- NdAsSe (space group No. 62): r2SCAN+rVV10 shear modulus 51 GPa, Young's modulus 127 GPa